DFT results

NMe3 adsorbed on bare NiSi(010), in the setting Pnma, whose b is the shortest axis, coverage 0.89 per nm², intact | rev-vdW-DF2 (remark: the thin slab distorts) | shortest bond from adsorbate N to surface Si: 2.09 Å
clean Si0.5Ge0.5(100)-p(2×2) with buckled dimers and adsorbed N2O, undissociated, 0.82 molecules/nm² | r²SCAN+rVV10 (remark: one random arrangement of the alloy; at best metastable, as a reacted form is lower in r2SCAN+rVV10) | shortest bond from adsorbate N to surface Si: 1.93 Å | largest change in N–O bond distance upon adsorption: -0.011 Å | largest Δr(N–N) upon adsorption: 0.006 Å